Calculated properties

With DFT (PBEsol), we obtain for cubic TiSiO4 [F-43m] (external pressure of 4 GPa) a calculated minimum vertical band gap of 4.520 eV.
With MACE-MPA-0+D3(BJ) (machine-learned potential), we obtain for Mo2S3Se [P3m1] (+1% uniaxial strain along [1-100]) an atomic volume of 18 A^3/atom.
With PET-MAD-S 1.6 (machine-learned potential), we obtain for rhombohedral InGa4AsSb4 [R3m] (+0.5% (11-20) biaxial strain) an atomic volume of 29 A^3/atom.
With AM05, we obtain for orthorhombic LiCaCu4 [Cmmm] an E_f of 0.0 eV per atom.
Calculations on tetragonal MoO2 with DFT-LDA (remark: doubtful: it includes the strain energy of another functional's geometry) yield an E_f of -2.1 eV per atom. Experiment gives it a formation enthalpy of -130 kcal/mol (tetragonal, TiO2 type, 298 K).
Calculations on cubic perovskite BaMoO3 [Pm-3m] (-2% biaxial strain in the (110) plane) with DFT (PBEsol) (remark: doubtful: the k-mesh, or the interpolation on it, may be too coarse) yield a DOS near EF (about ±0.2 eV) of 0.362 states/eV per atom.
Calculations on monoclinic ordered Mg0.875Zn0.125O [P2/m] (+3% (010) biaxial strain) with HSE06@PBE yield a calculated minimum vertical band gap of 4.968 eV.
With DFT (PBE), we obtain for orthorhombic GdScO3 [Pnma] (+3% (001) biaxial strain) a magnetic moment per atom of 1.4 μB/atom.